Computed values

Task: estimate the a learned potential result for Cs4PtH4 (space group I4/mmm).
Answer: height above the crystal of the lowest other structure that a search finds, as a learned potential alone relaxes both -8 meV per atom

Task: estimate the a learned potential result for Au3InSb2 (space group Cmcm).
Answer: height above the crystal of the lowest other structure that a search finds, as a learned potential alone relaxes both -8 meV per atom

Task: estimate the a learned potential result for Li2TmCuO4 (space group C2/m, no. 12).
Answer: height above the crystal of the lowest other structure that a search finds, as a learned potential alone relaxes both -32 meV per atom

Q: What does a learned potential give for Na2BaZn (space group Fm-3m)?
A: The height above the crystal of the lowest other structure that a search finds, as a learned potential alone relaxes both is -161 meV per atom.

Q: What does a learned potential give for Nb6HgIn (space group Pm-3, no. 200)?
A: The height above the crystal of the lowest other structure that a search finds, as a learned potential alone relaxes both is -45 meV per atom.

Task: estimate the a learned potential result for AuSb8 (space group P-3m1).
Answer: height above the crystal of the lowest other structure that a search finds, as a learned potential alone relaxes both -14 meV per atom